LDA gives Sb substituting for Sn in ZrSnO4 [Cmmm] (1 in 4) a calculated largest energy gap near the Fermi level of 1.611 eV and a calculated energy separation between the highest filled and lowest empty states of 0.000 eV.